DFT results

We ran HSE06//r2SCAN+rVV10 on the reaction HCl(g) → Cl(surface) + 1/2 H2(g) on silicon (100) surface, initially bare with p(2×2) buckled dimers, with 6.8 × 10¹⁴ Cl atoms/cm² adsorbed (1.18 nm² cell) (remark: r2SCAN+rVV10 missed its lab check on metals) and found that its mean reaction energy (from zero up to this coverage) is -1.69 eV.
We ran RPBE//r2SCAN+rVV10 on the reaction 1/2 Cl2(g) → Cl(surface) on Al(110) slab, initially bare, with Cl surface coverage of 13.3 atoms per square nanometre (0.90 nm² cell) (remark: r2SCAN+rVV10 missed its lab check; a rebuilt layer, which a real surface needn't reach) and found that its mean reaction energy (from zero up to this coverage) is -1.98 eV and its mean reaction energy (from 8.9 per nm² up to this coverage) is -1.91 eV.